InPd3 (Pm-3m, No. 221), iron incorporated on the palladium sublattice, 1 of 24 replaced by hybrid DFT (HSE06) → average DOS within approximately ±0.4 eV of the Fermi level 0.359 states/eV per atom, spin polarization P close to the Fermi level -5.19 %, total magnetic moment per cell 4.155 μB, largest local spin magnetic moment μ_spin 3.639 μB
CdF2(110) (P42/mnm, No. 136), film 7.2 angstroms in thickness by hybrid DFT (HSE06) → surface energy 0.39 J m-2